Simulation summary

According to transition-state theory on rev-vdW-DF2//r2SCAN+rVV10, the reaction O-H* + Ru(PhEt)(Et-chd) → O-Ru(PhEt)(Et-chd·H)* (Ru(PhEt)(Et-chd) = (1-ethyl-1,4-cyclohexadiene)(ethylbenzene)ruthenium) at a full inhibitor layer of acetic acid (bound by AcOH + OH* → C2H3O2* + H2O; 0.7 per nm²) on methylated amorphous SiO2 with 2.8 Si-CH3/nm² and 1.4 OH/nm² (model of SiOCH) (1.45 nm² surface unit cell, gas-phase pressure of 10 Pa) (remark: not checked against measurements; crowded by its periodic images; one patch of a glass that a learned potential made; the slab may have a lower form; with estimated vibrations) has an Arrhenius activation energy of the reaction from the adsorbed state at 250 °C of 1.89 eV, a log10(k/s⁻¹) from the adsorbed state at 250 °C of -5.6 and a log10(forward TOF / s⁻¹) at 250 °C, without the back reaction of -14.6.